Calculated properties

formula; system; theory; remark; result
a-Ta₂O₅ with a surface OH coverage of 4.7 per nm²; "reaction O-H* + HfCl4 → O-HfCl3* + HCl at a full inhibitor layer of bis(dimethylamino)dimethylsilane (bound by SiMe2(NMe2)2 + H* → SiC4H12N* + C2H7N; 3.1 per nm²), 1.27 nm² cell"; rev-vdW-DF2//r2SCAN+rVV10; "not checked against measurements; an unconfirmed saddle; one patch of a glass that a learned potential made; the slab has a lower form"; "transition-state energy (relative to the separated reactants) 1.19 eV; activation barrier (from the adsorbed state) 1.58 eV; shift of the transition-state energy by the inhibitor (inhibited less uninhibited surface, each at its best site) 2.32 eV"
amorphous HfO2 with 6.7 OH per nm²; "reaction Hf(NMe2)4 → HfC8H24N4(H)* (in which the surface's O-H bond parts, with what it took from the surface in brackets; Hf(NMe2)4 = tetrakis(dimethylamido)hafnium) at a full inhibitor layer of CF3COOH (bound by CF3COOH + OH* → C2O2F3* + H2O; 4.2 per nm²), less one molecule per cell,, 1.19 nm² cell"; ωB97M-V//r2SCAN+rVV10; "not checked against measurements; from a constrained structure, not a true saddle; one patch of a glass that a learned potential made"; "transition-state energy (relative to the separated reactants) -0.81 eV; activation barrier (from the adsorbed state) 0.20 eV; shift of the transition-state energy by the inhibitor (inhibited less uninhibited surface, each at its best site) 1.83 eV"
amorphous Si₃N₄ with surface densities of 4.3 NH₂ and 4.3 NH per nm²; "reaction [C4H7O2]* + Hf(NMe2)4 → NMe2* + [C4H7O2]Hf(NMe2)3 (Hf(NMe2)4 = tetrakis(dimethylamido)hafnium) at a full inhibitor layer of butanoic acid (bound by nPrCOOH + NH2* → C4H7O2* + NH3; 4.3 per nm²), 1.16 nm² cell"; r2SCAN+rVV10; "not checked against measurements; from a constrained structure, not a true saddle; its edge-sharing tetrahedra may be unusually reactive; one patch of a glass that a learned potential made; the slab has a lower form"; "transition-state energy (relative to the separated reactants) 3.95 eV; activation barrier (from the adsorbed state) 4.69 eV"
bare copper(111); "reaction [C6H6N]* + Hf(OiPr)4 → OiPr* + [C6H6N]Hf(OiPr)3 (Hf(OiPr)4 = tetraisopropoxohafnium) at a full inhibitor layer of aniline (bound by aniline → C6H6N* + ½ H2; 5.4 per nm²), 1.48 nm² cell"; r2SCAN+rVV10; "not checked against measurements; a surface atom is drawn up, over an unknown barrier; an inhibitor lifts off the surface, over an unknown barrier; an unconfirmed saddle"; "transition-state energy (relative to the separated reactants) 1.49 eV; activation barrier (from the adsorbed state) 2.30 eV"
hydrogenated a-SiCN containing 39 atom % H (Si₃₆N₂₂C₂₈H₅₄ supercell); reaction Si-N + CH3OH → Si-OCH3 + H-N of one molecule with one Si-N bond, at one 1.72 Å bond picked as typical, with the attacked Si bonded to 2 N and 2 C, and the leaving N to 3 Si at angles of 113° and 121° to the bond; r2SCAN on r2SCAN+rVV10 geometries; "barely checked against measurements; the glass is a bond-switching model; probably about 0.2 eV too low, to judge by coupled cluster on molecules; the attacked bond doesn't fully break"; "transition-state energy (relative to the free gas and the empty glass) 1.97 eV; activation barrier (from the molecule's lowest state beside the bond) 2.25 eV"
silicon oxycarbide (amorphous, 9 at% C, 0 at% H, model formula Si₄₂C₁₀O₆₄); reaction Si-O + H2 → Si-H + H-O of one molecule with one Si-O bond, lowest found in a search over such bonds; r2SCAN+rVV10; "barely checked against measurements; the glass is a bond-switching model; probably about 0.2 eV too low, to judge by coupled cluster on molecules"; transition-state energy (relative to the free gas and the empty glass) 1.45 eV
a-Al₂O₃ with a surface OH coverage of 7.2 per nm²; "reaction [C6H6N]* + Ru(EtCp)2 → EtCp* + [C6H6N]Ru(EtCp) (Ru(EtCp)2 = bis(ethylcyclopentadienyl)ruthenium) at a full inhibitor layer of aniline (bound by aniline + OH* → C6H6N* + H2O; 4.5 per nm²), 1.11 nm² cell"; optB88-vdW//r2SCAN+rVV10; "not checked against measurements; a surface atom is drawn up, over an unknown barrier; an inhibitor lifts off the surface, over an unknown barrier; from a constrained structure, not a true saddle; one patch of a glass that a learned potential made; the slab has a lower form"; "transition-state energy (relative to the separated reactants) 4.89 eV; activation barrier (from the adsorbed state) 5.77 eV"
bare Ru(0001); "reaction RuO4 → RuO3* + O* at a full inhibitor layer of N,N-dimethylaniline (bound by PhNMe2 → C8H10N* + ½ H2; 1.9 per nm²), 1.57 nm² cell"; optB88-vdW//r2SCAN+rVV10; "not checked against measurements; from a constrained structure, not a true saddle; other bonds change too; the inhibitors move aside, over an unknown barrier"; "transition-state energy (relative to the separated reactants) -2.38 eV; shift of the transition-state energy by the inhibitor (inhibited less uninhibited surface, each at its best site) 2.18 eV"
amorphous SiO₂ with a surface F coverage of 4.1 nm⁻²; etch step (*O)2SiF2 + HF(g) + NH3(g) → (*O)SiF3 + *OH + NH3(g) (HF breaking the Si-O back bond, with NH3 as the proton's relay), at the Si that starts bonded to F at 1.56, F at 1.58, O at 1.60 and O at 1.61 Å, whose 1.61 Å bond breaks, 1.45 nm² cell; r2SCAN+rVV10; "this method missed its lab check on barriers; a barrierless path may exist; a higher saddle may lie on the way; one patch of a glass that a learned potential made; one site of one small amorphous model; the saddle covers only a later part of the step; the surface is metastable, as it has a lower form"; transition-state energy (relative to the separated reactants) -1.12 eV
clean (100) surface of TiN; "reaction WF6 → WF5* + F* at a full inhibitor layer of acetic acid (bound by AcOH → C2H3O2* + ½ H2; 5.6 per nm²), 1.78 nm² cell"; r2SCAN+rVV10; "not checked against measurements; from a constrained structure, not a true saddle; other bonds change too; the inhibitors move aside, over an unknown barrier"; "transition-state energy (relative to the separated reactants) -0.33 eV; shift of the transition-state energy by the inhibitor (inhibited less uninhibited surface, each at its best site) 2.79 eV"
bare W(110); "reaction Zr(NMe2)4 → C8H23N4Zr* + H* (by C-H scission; Zr(NMe2)4 = tetrakis(dimethylamido)zirconium) at a full inhibitor layer of butanethiol (bound by BuSH → C4H9* + S* + ½ H2; 2.7 per nm²), less one molecule per cell,, 1.48 nm² cell"; rev-vdW-DF2//r2SCAN+rVV10; "not checked against measurements; other bonds change too; the top may be a constrained point on the way into the layer"; "transition-state energy (relative to the separated reactants) -0.73 eV; shift of the transition-state energy by the inhibitor (inhibited less uninhibited surface, each at its best site) 2.47 eV"
hydrogenated a-SiCN containing 21 atom % H (Si₄₆N₃₂C₂₆H₂₈ supercell); reaction Si-N + H2O → Si-OH + H-N of one molecule with one Si-N bond, lowest found in a search over such bonds; PBE0-D3(BJ) on r2SCAN+rVV10 geometries; "barely checked against measurements; the glass is a bond-switching model; this glass's gap and easiest reactions may be those of defects; probably about 0.2 eV too low, to judge by coupled cluster on molecules"; transition-state energy (relative to the free gas and the empty glass) 0.00 eV
a-InGaZnO₄ with a surface OH coverage of 6.9 per nm²; "reaction HfCl4 → HfCl3* + Cl* at a full inhibitor layer of butanethiol (bound by BuSH + OH* → C4H9S* + H2O; 5.2 per nm²), 1.16 nm² cell"; rev-vdW-DF2//r2SCAN+rVV10; "not checked against measurements; a surface atom is drawn up, over an unknown barrier; one patch of a glass that a learned potential made; the slab has a lower form; the top may be a constrained point on the way into the layer"; "transition-state energy (relative to the separated reactants) 0.92 eV; shift of the transition-state energy by the inhibitor (inhibited less uninhibited surface, each at its best site) 2.43 eV"
amorphous TiO₂ at 4.1 OH per nm² with surface O-MoOF₃* formed via O-H* + MoOF₄ → O-MoOF₃* + HF; reaction MoOF3* + H2 → MoHOF2* + HF, 1.46 nm² cell; rev-vdW-DF2//r2SCAN+rVV10; "not checked against measurements; one patch of a glass that a learned potential made"; "transition-state energy (relative to the separated reactants) 1.11 eV; reaction energy (from the separated reactants to the adsorbed products) 0.72 eV; reaction energy (from the separated reactants to the separated products) 1.28 eV; desorption energy of the gaseous product 0.56 eV"
non-crystalline SiC hydrogenated to 42 at.% H (cell formula Si₄₀C₄₄H₆₀); reaction Si-C + HF → Si-F + H-C of one molecule with one Si-C bond, at one 1.89 Å bond picked as typical, with the attacked Si bonded to 4 C, and the leaving C to 2 H and 2 Si at angles of 105°, 107° and 115° to the bond; rev-vdW-DF2 on r2SCAN+rVV10 geometries; "barely checked against measurements; the glass is a bond-switching model; probably about 0.2 eV too low, to judge by coupled cluster on molecules; the highest of 2 saddles; a higher saddle may lie on the way"; "transition-state energy (relative to the free gas and the empty glass) 1.76 eV; activation barrier (from the molecule's lowest state beside the bond) 2.00 eV"
H-capped silicon (100)-(2×1) surface, one H on each atom of the dimers; "reaction Si-H* + MoCl5 → Si-Cl* + MoHCl4 at a full inhibitor layer of butylphosphonic acid (bound by BuPO3H2 + H* → PC4H10O3* + H2; 5.1 per nm²), less one molecule per cell,, 1.18 nm² cell"; r2SCAN+rVV10; "not checked against measurements; a structure isn't fully relaxed; from a constrained structure, not a true saddle"; "transition-state energy (relative to the separated reactants) 1.35 eV; activation barrier (from the adsorbed state) 2.03 eV; shift of the transition-state energy by the inhibitor (inhibited less uninhibited surface, each at its best site) 1.40 eV"
bare molybdenum(110); "reaction [C4H9S]* + GaMe3 → Me* + [C4H9S]GaMe2 (GaMe3 = trimethylgallium) at a full inhibitor layer of butanethiol (bound by BuSH → C4H9S* + ½ H2; 5.9 per nm²), less one molecule per cell,, 1.54 nm² cell"; r2SCAN+rVV10; "not checked against measurements; from a constrained structure, not a true saddle; the top may be a constrained point on the way into the layer"; "transition-state energy (relative to the separated reactants) 0.83 eV; activation barrier (from the adsorbed state) 1.20 eV"